At the r2SCAN+SOC level, electrons in the conduction band of Sc$_2$Te$_3$ [C2/m] (remark: The undoped crystal's own electrons and holes change the coefficient by 10 μV/K or more up to 10²⁰ per cm³ at 300 K, up to 10²⁰ at 600 K and up to 10²⁰ at 900 K, and the second set's often at heavier doping and lower temperature too. Those values hang on the overlap, and on giving electrons and holes the same relaxation time. r2SCAN can close a real gap. HSE06 gives these bands a gap of 0.22 eV) shows a Seebeck coefficient at 300 K and a carrier concentration of 1e+18 cm⁻³ of -22 uV/K, a Seebeck coefficient at 300 K and a carrier concentration of 1e+19 cm⁻³ of -51 uV/K, a Seebeck coefficient at 300 K and a carrier concentration of 1e+20 cm⁻³ of -113 uV/K and a Seebeck coefficient at 300 K and a carrier concentration of 1e+21 cm⁻³ of -30 uV/K. At the r2SCAN+SOC level, hole transport in SrCaZnN$_2$ [I4mm] (remark: The undoped crystal's own electrons and holes change the coefficient by 10 μV/K or more up to 10¹⁸ per cm³ at 900 K, and the second set's often at heavier doping and lower temperature too. Those values hang on the gap, and on giving electrons and holes the same relaxation time. r2SCAN usually makes a gap too narrow. HSE06 gives these bands a gap of 1.68 eV) shows a Seebeck coefficient at 300 K and a carrier concentration of 1e+18 cm⁻³ of 613 uV/K, a Seebeck coefficient at 300 K and a carrier concentration of 1e+19 cm⁻³ of 416 uV/K, a Seebeck coefficient at 300 K and a carrier concentration of 1e+20 cm⁻³ of 228 uV/K and a Seebeck coefficient at 300 K and a carrier concentration of 1e+21 cm⁻³ of 71 uV/K. According to r2SCAN+SOC, electrons in the conduction band of orthorhombic LiTiO(PO$_4$) (remark: The electrons are so heavy that they may hop rather than move in bands, which the calculation assumes) has a Seebeck coefficient at 300 K and a carrier concentration of 1e+18 cm⁻³ of -799 uV/K, a Seebeck coefficient at 300 K and a carrier concentration of 1e+19 cm⁻³ of -600 uV/K, a Seebeck coefficient at 300 K and a carrier concentration of 1e+20 cm⁻³ of -402 uV/K and a Seebeck coefficient at 300 K and a carrier concentration of 1e+21 cm⁻³ of -203 uV/K. At the r2SCAN+SOC level, electrons in LaTe2 [Pma2] (remark: The undoped crystal's own electrons and holes change the coefficient by 10 μV/K or more up to 10²⁰ per cm³ at 300 K, up to 10²⁰ at 600 K and up to 10²¹ at 900 K, and the second set's often at heavier doping and lower temperature too. Those values, of which some even have their sign reversed, hang on the overlap, and on giving electrons and holes the same relaxation time. r2SCAN can close a real gap. HSE06 gives these bands no gap) shows a Seebeck coefficient at 300 K and a carrier concentration of 1e+18 cm⁻³ of 76 uV/K, a Seebeck coefficient at 300 K and a carrier concentration of 1e+19 cm⁻³ of 72 uV/K, a Seebeck coefficient at 300 K and a carrier concentration of 1e+20 cm⁻³ of 11 uV/K and a Seebeck coefficient at 300 K and a carrier concentration of 1e+21 cm⁻³ of -37 uV/K. According to HSE06+SOC, hole transport in SrThBr$_6$ [Pmma] has a Seebeck coefficient at 300 K and a carrier concentration of 1e+18 cm⁻³ of 540 uV/K, a Seebeck coefficient at 300 K and a carrier concentration of 1e+19 cm⁻³ of 345 uV/K, a Seebeck coefficient at 300 K and a carrier concentration of 1e+20 cm⁻³ of 170 uV/K and a Seebeck coefficient at 300 K and a carrier concentration of 1e+21 cm⁻³ of 56 uV/K. At the r2SCAN+SOC level, hole transport in thortveitite-type Ca$_2$As$_2$O$_7$ [C2/m] shows a Seebeck coefficient at 300 K and a carrier concentration of 1e+18 cm⁻³ of 719 uV/K, a Seebeck coefficient at 300 K and a carrier concentration of 1e+19 cm⁻³ of 521 uV/K, a Seebeck coefficient at 300 K and a carrier concentration of 1e+20 cm⁻³ of 325 uV/K and a Seebeck coefficient at 300 K and a carrier concentration of 1e+21 cm⁻³ of 146 uV/K. According to HSE06+SOC, electrons in AlF3 [Im-3] has a Seebeck coefficient at 300 K and a carrier concentration of 1e+18 cm⁻³ of -417 uV/K, a Seebeck coefficient at 300 K and a carrier concentration of 1e+19 cm⁻³ of -225 uV/K and a Seebeck coefficient at 300 K and a carrier concentration of 1e+20 cm⁻³ of -74 uV/K. According to r2SCAN+SOC, hole transport in Ag$_2$HgGeTe$_3$Se [Cm] (remark: The undoped crystal's own electrons and holes change the coefficient by 10 μV/K or more up to 10¹⁸ per cm³ at 300 K, up to 10¹⁹ at 600 K and up to 10²⁰ at 900 K, and the second set's often at heavier doping and lower temperature too. Those values, of which some even have their sign reversed, hang on the gap, and on giving electrons and holes the same relaxation time. r2SCAN usually makes a gap too narrow. HSE06 gives these bands a gap of 0.38 eV) has a Seebeck coefficient at 300 K and a carrier concentration of 1e+18 cm⁻³ of 107 uV/K, a Seebeck coefficient at 300 K and a carrier concentration of 1e+19 cm⁻³ of 167 uV/K, a Seebeck coefficient at 300 K and a carrier concentration of 1e+20 cm⁻³ of 86 uV/K and a Seebeck coefficient at 300 K and a carrier concentration of 1e+21 cm⁻³ of 46 uV/K. At the HSE06+SOC level, electrons in AcBr3 [P63/m] shows a Seebeck coefficient at 300 K and a carrier concentration of 1e+18 cm⁻³ of -451 uV/K, a Seebeck coefficient at 300 K and a carrier concentration of 1e+19 cm⁻³ of -257 uV/K, a Seebeck coefficient at 300 K and a carrier concentration of 1e+20 cm⁻³ of -96 uV/K and a Seebeck coefficient at 300 K and a carrier concentration of 1e+21 cm⁻³ of -17 uV/K. According to HSE06+SOC, electrons in the conduction band of Sr$_3$Se$_2$S [Immm] has a Seebeck coefficient at 300 K and a carrier concentration of 1e+18 cm⁻³ of -489 uV/K, a Seebeck coefficient at 300 K and a carrier concentration of 1e+19 cm⁻³ of -294 uV/K, a Seebeck coefficient at 300 K and a carrier concentration of 1e+20 cm⁻³ of -120 uV/K and a Seebeck coefficient at 300 K and a carrier concentration of 1e+21 cm⁻³ of -29 uV/K. At the r2SCAN+SOC level, hole transport in Bi$_4$Nb$_2$O$_{11}$ [P-1] (remark: The holes are so heavy that they may hop rather than move in bands, which the calculation assumes) shows a Seebeck coefficient at 300 K and a carrier concentration of 1e+18 cm⁻³ of 713 uV/K, a Seebeck coefficient at 300 K and a carrier concentration of 1e+19 cm⁻³ of 515 uV/K, a Seebeck coefficient at 300 K and a carrier concentration of 1e+20 cm⁻³ of 316 uV/K and a Seebeck coefficient at 300 K and a carrier concentration of 1e+21 cm⁻³ of 118 uV/K. According to r2SCAN+SOC, electrons in the conduction band of CdSe [Fm-3m] (remark: The undoped crystal's own electrons and holes change the coefficient by 10 μV/K or more up to 10¹⁹ per cm³ at 300 K, up to 10²⁰ at 600 K and up to 10²⁰ at 900 K, and the second set's often at heavier doping and lower temperature too. Those values, of which some even have their sign reversed, hang on the overlap, and on giving electrons and holes the same relaxation time. r2SCAN can close a real gap. HSE06 gives these bands a gap of 0.27 eV) has a Seebeck coefficient at 300 K and a carrier concentration of 1e+18 cm⁻³ of 22 uV/K, a Seebeck coefficient at 300 K and a carrier concentration of 1e+19 cm⁻³ of -2 uV/K and a Seebeck coefficient at 300 K and a carrier concentration of 1e+20 cm⁻³ of -56 uV/K. At the HSE06+SOC level, electrons in the conduction band of Sr$_3$Al$_2$O$_6$ [I4/mmm] shows a Seebeck coefficient at 300 K and a carrier concentration of 1e+18 cm⁻³ of -436 uV/K, a Seebeck coefficient at 300 K and a carrier concentration of 1e+19 cm⁻³ of -244 uV/K, a Seebeck coefficient at 300 K and a carrier concentration of 1e+20 cm⁻³ of -94 uV/K and a Seebeck coefficient at 300 K and a carrier concentration of 1e+21 cm⁻³ of -38 uV/K. According to r2SCAN+SOC, electrons in the conduction band of Ba$_2$ZrSnO$_6$ [Fm-3m] has a Seebeck coefficient at 300 K and a carrier concentration of 1e+18 cm⁻³ of -488 uV/K, a Seebeck coefficient at 300 K and a carrier concentration of 1e+19 cm⁻³ of -292 uV/K, a Seebeck coefficient at 300 K and a carrier concentration of 1e+20 cm⁻³ of -120 uV/K and a Seebeck coefficient at 300 K and a carrier concentration of 1e+21 cm⁻³ of -42 uV/K. According to r2SCAN+SOC, electrons in the conduction band of Ca$_2$MgO$_3$ [P-3m1] has a Seebeck coefficient at 300 K and a carrier concentration of 1e+18 cm⁻³ of -557 uV/K, a Seebeck coefficient at 300 K and a carrier concentration of 1e+19 cm⁻³ of -360 uV/K, a Seebeck coefficient at 300 K and a carrier concentration of 1e+20 cm⁻³ of -174 uV/K and a Seebeck coefficient at 300 K and a carrier concentration of 1e+21 cm⁻³ of -51 uV/K. At the r2SCAN+SOC level, hole transport in scheelite-type ScVO$_4$ shows a Seebeck coefficient at 300 K and a carrier concentration of 1e+18 cm⁻³ of 734 uV/K, a Seebeck coefficient at 300 K and a carrier concentration of 1e+19 cm⁻³ of 536 uV/K, a Seebeck coefficient at 300 K and a carrier concentration of 1e+20 cm⁻³ of 339 uV/K and a Seebeck coefficient at 300 K and a carrier concentration of 1e+21 cm⁻³ of 153 uV/K.